DFT results

- zirconium mononitride (Fm$\bar{3}$m, No. 225), Mn diffusion via vacancies, on N's site, paired with a vacancy of N: PBEsol on r²SCAN geometries (remark: not checked against measurements) binding energy of the solute–vacancy pair (positive values mean binding) 0.05 eV
- hafnium mononitride (Fm$\bar{3}$m, No. 225), Mo diffusion via vacancies, on Hf's site, paired with a vacancy of Hf: r²SCAN (remark: not checked against measurements) binding energy of the solute–vacancy pair (positive values mean binding) 0.10 eV